First-principles data

crystal, space group, theory, result
Pa6C5H, C2/m, r2SCAN, interband ε2 (3 eV) 14; interband ε2 (5 eV) 12
LaCu₂Ag₂, I4/mmm, r2SCAN, unscreened plasma energy of free electrons 4.70 eV; least unscreened plasma energy over polarisations 4.52 eV; lowest plasmon 9.38 eV; plasmonic quality −ε1/ε2 at 633 nm 1.1; sunlight absorbed by an opaque piece 32 %; daylight through a 10 nm film 43 %
YMgGe, Pnma, r2SCAN, elastic constant (C11) 132 GPa; elastic constant (C12) 46.2 GPa; elastic constant (C13) 44.0 GPa; elastic constant (C22) 140 GPa; elastic constant (C23) 37.5 GPa; elastic constant (C33) 114 GPa
C₁₃H₁₅ClN₂O, P2₁, r2SCAN+rVV10, nearest neighbours (H–O) 1.01 Å; nearest neighbours (H–N) 1.02 Å; nearest neighbours (C–H) 1.08 Å; nearest neighbours (C–N) 1.32 Å; nearest neighbours (C–C) 1.37 Å; nearest neighbours (C–Cl) 1.73 Å
Li₂Mn₂Si₄O₁₁, P-1, r2SCAN+U, calculated band gap 3.55 eV
ScAgAl2, P4/mmm, r2SCAN, reflectance (450 nm) 54 %; reflectance (550 nm) 53 %; reflectance (633 nm) 54 %; reflectance (650 nm) 53 %
Y4InSnO, Cmcm, r2SCAN, mean Bader charge (Y) 1.55 e; mean Bader charge (In) -2.35 e; mean Bader charge (Sn) -2.30 e; mean Bader charge (O) -1.54 e
Ti₂TaSb, Ama2, r2SCAN, mean Bader basin volume (Ti) 12.4 Å³; mean Bader basin volume (Ta) 20.8 Å³; mean Bader basin volume (Sb) 26.2 Å³